Simulation summary

Calculations on the gas-phase release of a singly charged oxygen cation from ReO3(OH)⁺ to form ReO2(OH) with ωB97M-V//ωB97X-D3(BJ) (remark: not checked against measurements) yield an E_diss at 0 K of 7.81 eV.
Calculations on the gas-phase dissociation SnMeI3⁺ → SnI3⁺ + CH3 with ωB97M-V//ωB97X-D3(BJ) (remark: not checked against measurements) yield an E_diss at 0 K of 1.43 eV.